Computed values

Within DFT (r2SCAN), a Zn atom (bonded to 4 O; 2.55 Å from the defect) at interstitial H (charge +1; as a hydroxyl; nearest metals Zn at 2.4 Å, Zn at 2.5 Å, Zn at 2.5 Å, Zn at 2.6 Å and In at 2.7 Å) in amorphous In-Zn oxide (In:Zn = 1:5) (remark: not checked against measurements; a learned potential made the glass; without the cell's charged background, about 0.2 eV higher per unit of positive charge; with the core hole its sign may differ) is found to have a Zn 1s binding energy shift without final-state effects, relative to the Zn average in the defect-free film of 0.15 eV and an initial-state Zn 1s core-level shift (CLS) from the same atom's binding energy in the pristine structure of -0.07 eV.